Computed values

formula  space group  system  theory  remark  result  experiment
SrMg2FeH8  P-3m1  (10-10) surface, 7.8 Å film  MACE-MPA-0 (machine-learned potential)  -  specific surface energy 0.60 J/m²  -
InBi2SbTe6  Pm, monoclinic  2D sheet, 2 layers  PBE+D3(BJ)  doubtful  valence band maximum below the vacuum level 5.16 eV  -
InGa2P3  Cm  Sn substituting for P (next to 3 Ga and 1 In), under -3.6% of biaxial strain in the (11-20) plane ({110} on the underlying cubic axes), 1 in 12  DFT-PBE  -  a-axis length 6.677 angstrom; b 4.189 angstrom; lattice parameter c 9.479 angstrom; average distance from the impurity site to the 4 nearest atoms 2.606 angstrom; change in cell volume per atom 2.241 %  -
strontium hafnium antimonide (SrHfSb2)  R-3m, rhombohedral  neutral point defect V_Sb, 28-atom cell, from the pure elements  r²SCAN+rVV10  doubtful: it includes the strain energy of another functional's geometry  E_f 3.38 eV  -
polar orthorhombic ZrO2  -  (100)-oriented surface, 7.9 Å film  DFT-PBEsol  -  specific surface energy 1.36 J/m²  ZrO2 (monoclinic, P21/c): mean surface energy 1.9 J/m² (surface enthalpy, derived from experimental data)
lithium silver palladium hydride (LiAg3Pd2H4)  Amm2, orthorhombic  -  DFT-r2SCAN  doubtful: the cell and its end members may not have kept one structure  excess enthalpy over a mechanical mixture of I4/mmm Li2PdH2 and I4/mmm Ag2PdH2 -3.099 meV per atom  -
ordered Cs0.25K0.75  P4/mmm, tetragonal  -  DFT-PBEsol  -  volume per atom 77.5 Å³ per atom  -
ordered Ta0.5Nb0.5P  Pc, monoclinic  (010)-oriented surface, 9.4 Å film  DFT-PBEsol  -  vacuum work function 4.04 eV  -